Simulation summary

crystal & symmetry & theory & formation energy [eV per atom] \\
\hline
rhombohedral Al12BaCu6 & R-3m & r2SCAN & -0.17 \\